| formula | case | method | remark | 0 K dissociation energy [eV] |
|---|---|---|---|---|
| the gas-phase dissociation Pd(OAc)⁻ (rearranged) → Pd⁻ + OAc | - | ωB97M-V//ωB97X-D3(BJ) | not checked against measurements | 3.95 |
| F⁻ + TaCl4 dissociation channel of isolated TaFCl4⁻ | - | ωB97M-V//ωB97X-D3(BJ) | not checked against measurements | 4.58 |
| gas-phase dissociation Zr(OMe)4(OH2)⁺ → Zr(OMe)4 + H2O⁺ | - | ωB97M-V//ωB97X-D3(BJ) | not checked against measurements | 4.58 |
| the gas-phase dissociation PtO⁺ → Pt⁺ + O | - | ωB97M-V//ωB97X-D3(BJ) | not checked against measurements; unsure, as CCSD(T) disagrees; includes a large, rough spin-orbit shift; may be wrong, to judge by measurements | 2.70 |
| gas-phase dissociation SnMe3Br⁺ → SnMe3⁺ + Br | - | ωB97M-V//ωB97X-D3(BJ) | not checked against measurements | 0.86 |
| the gas-phase dissociation TeF2⁺ → TeF + F⁺ | - | ωB97M-V//ωB97X-D3(BJ) | not checked against measurements | 11.80 |
| gas-phase dissociation ZnMe2(NHMe2)⁺ → ZnMe2 + HNMe2⁺ | - | ωB97M-V//ωB97X-D3(BJ) | not checked against measurements | 0.99 |
| gas-phase dissociation GeMe3(OSiMe3)⁺ → GeMe3 + OSiMe3⁺ (rearranged) | - | ωB97M-V//ωB97X-D3(BJ) | not checked against measurements | 1.93 |
| the gas-phase dissociation InH2Et⁻ → InH2 + C2H5⁻ | - | ωB97M-V//ωB97X-D3(BJ) | not checked against measurements | 3.17 |
| the gas-phase dissociation RhHCl2⁺ (rearranged) → RhCl2⁺ + H | - | ωB97M-V//ωB97X-D3(BJ) | not checked against measurements; a ground state's spin is unsure | 3.81 |
| formation of the CF3⁻ product ion from gas-phase CF3CHF⁻ by CHF loss | parent molecule: 1,2,2,2-tetrafluoroethyl radical | ωB97M-V//ωB97X-D3(BJ) | not checked against measurements | 3.56 |
| the gas-phase dissociation WS3⁺ → WS2 + S⁺ | - | ωB97M-V//ωB97X-D3(BJ) | not checked against measurements; a ground state's spin is unsure | 6.20 |